First-principles data

compound, space group, functional, hole mass (in the ab plane) [m_e], hole mass (along c) [m_e]
CaTiN2, R-3m, r²SCAN, 0.32, 0.90